formula, system, method, remark, result
gaseous GaMe(NH2)2, name: diamido(methyl)gallium, PBE0-D3(BJ)//ωB97X-D3(BJ), not checked against measurements; the ion is at best metastable, AEA -0.27 eV; E(neutral) − E(anion) at the anion's equilibrium geometry 0.36 eV
gaseous GeF(dmamp), name: (1-dimethylamino-2-methyl-2-propoxo)fluorogermanium, ωB97M-V//ωB97X-D3(BJ), not checked against measurements; the ion is at best metastable; a dipole-bound anion wouldn't show in this basis, adiabatic EA with rearrangement of the anion -0.18 eV
gaseous SiH2(NMe3), name: dihydrido(trimethylamine)silicon, CCSD(T)//ωB97X-D3(BJ), not checked against measurements; the ion is at best metastable; a dipole-bound anion wouldn't show in this basis, adiabatic electron affinity (optimised anion fragmented but still loosely held together) -0.17 eV
gaseous NCl, name: nitrogen monochloride, CCSD(T)//ωB97X-D3(BJ), not checked against measurements; the ion is at best metastable, AEA 0.66 eV; E(neutral) − E(anion) at the anion's equilibrium geometry 0.80 eV
gaseous Ge(NHMe)3, name: tris(methylamido)germanium, ωB97M-V//ωB97X-D3(BJ), not checked against measurements, AEA 1.67 eV
gaseous AlH2(nPr), name: dihydrido(propyl)aluminium, ωB97M-V//ωB97X-D3(BJ), not checked against measurements, AEA 0.13 eV; E(neutral) − E(anion) at the anion's equilibrium geometry 0.78 eV
gaseous Mo(cod), "name: (1,5-cyclooctadiene)molybdenum", ωB97M-V//ωB97X-D3(BJ), not checked against measurements; a ground state's spin is unsure; spin-contaminated, AEA 0.50 eV; E(neutral) − E(anion) at the anion's equilibrium geometry 0.46 eV
gaseous Al(NEt2)3, name: tris(diethylamido)aluminium, B2GP-PLYP-D3(BJ)//ωB97X-D3(BJ), not checked against measurements; the ion is at best metastable, AEA -0.24 eV; E(neutral) − E(anion) at the anion's equilibrium geometry 0.72 eV
gaseous RhCp(NH3), name: ammine(cyclopentadienyl)rhodium, PBE0-D3(BJ)//ωB97X-D3(BJ), not checked against measurements; the ion is at best metastable; a dipole-bound anion wouldn't show in this basis, adiabatic EA with rearrangement of the anion 0.05 eV
gaseous GaH2(NiPr2), name: (diisopropylamido)dihydridogallium, ωB97M-V//ωB97X-D3(BJ), not checked against measurements; the ion is at best metastable, AEA -0.04 eV; E(neutral) − E(anion) at the anion's equilibrium geometry 0.72 eV
gaseous C2HF5, name: pentafluoroethane, B2GP-PLYP-D3(BJ)//ωB97X-D3(BJ), not checked against measurements; the ion is at best metastable, adiabatic EA with a considerably stretched optimized anion -0.80 eV; vertical detachment energy of the anion (strongly elongated geometry) 2.49 eV
gaseous CH2=CHCN, name: acrylonitrile, PBE0-D3(BJ)//ωB97X-D3(BJ), this method's mean absolute error is over its lab check's limit; more diffuse functions might bind the anion more; the ion is at best metastable; a dipole-bound anion wouldn't show in this basis, AEA 0.13 eV
gaseous SnHEt3, name: triethylhydridotin, r2SCAN-D4//ωB97X-D3(BJ), not checked against measurements; the ion is at best metastable, AEA -0.46 eV; E(neutral) − E(anion) at the anion's equilibrium geometry 0.80 eV
gaseous GeCl2(NHMe), name: dichloro(methylamido)germanium, ωB97M-V//ωB97X-D3(BJ), not checked against measurements, AEA 3.12 eV
gaseous Ta(NtBu)(OH)3, name: (tert-butylimido)trihydroxotantalum, B2GP-PLYP-D3(BJ)//ωB97X-D3(BJ), not checked against measurements; the ion is at best metastable, AEA -0.44 eV; E(neutral) − E(anion) at the anion's equilibrium geometry 0.88 eV
gaseous SiH2(CF3), name: dihydrido(trifluoromethyl)silicon, ωB97M-V//ωB97X-D3(BJ), -, AEA 2.30 eV